Calculated properties

Crystal, Space group, Method, Remark, ΔH_mix relative to WN (P63mc) and TaN (P63mc) [meV atom⁻¹]
monoclinic Ta₃W₅N₈, "C2/m, No. 12", MACE-MPA-0 (machine-learned potential), doubtful, 11.50